First-principles data

Crystal & Space group & Case & Theory & Mean electron mass [m_e] \\
\hline
FrSnAs & P63mc & - & r2SCAN & 0.32 \\
MgI2 & P3m1 & sheet, 1 layer & r²SCAN+D3(BJ) & 0.39 \\
SrTeO4 & P2/c & - & LDA & 0.49 \\
RbK2NbO4 & I-42m & - & r2SCAN & 0.60 \\